Within PBEsol at r2SCAN's lattice, a nearest-neighbor Be$_{\mathrm{Ga}}$–V$_{\mathrm{N}}$ pair in gallium nitride (charge +2, Cs symmetry) is found to have a mean distance from Be to 3 N neighbours (for the defect's Be) of 1.702 Å.
Within LDA + Kubo-Greenwood on PBEsol geometries, a random distribution of F on the Si sublattice of titanium monosilicide (Pnma) (6.2 per 100 lattice sites, or 12% of the Si sites, atoms at rest, averaged over directions) (remark: may be somewhat high, as the method gives the perfect crystal a resistivity too; the host has few or slow carriers, so it may be off severalfold; many defects may have changed form on relaxing) is found to have a residual resistivity of 197 μΩ cm and a residual resistivity per defect concentration of 32 μΩ cm per % of sites.